With DFT-PBEsol, we obtain for Ge2Si2TaTi (space group C2, #5) (fixed ZrTiGe2Si2 cell) an electronic DOS in a window of about ±0.2 eV centered on the Fermi energy of 0.339 states/eV per atom, a direction-averaged ωp of 4.338 eV and a (ρλ)_avg over directions of 17.42 10⁻¹⁶ Ω m². Calculations on AuCaCuSi2 (space group F222, #22) with mBEEF yield an electronic DOS in a window of about ±0.4 eV centered on the Fermi energy of 0.299 states/eV per atom. Calculations on AsGa4PSb2 (space group R3m, #160) (at a pressure of 6 GPa) with DFT-r2SCAN yield a volume of 23.2 Å³/atom. Calculations on NbGa3 (space group I4/mmm) (+1.6% uniaxial strain along [001], other dimensions held) with HSEsol yield a computed electronic band gap of 0.00 eV.